Calculated properties

formula & space group & method & remark & top optical phonon [cm-1] \\
\hline
Cu2 O5 Y2 & C2/m & DFT-PBEsol & without LO-TO splitting & 641 \\
ScSbSe3 & P21/m & rVV10 & without LO-TO splitting & 246 \\
La1 Rh2 Zn5 & Immm & PET-MAD-S 1.6 (machine-learned potential) & without LO-TO splitting & 250 \\
Ga2 Hf1 Pd1 & Pnma & PET-MAD-S 1.6 (machine-learned potential) & without LO-TO splitting & 244 \\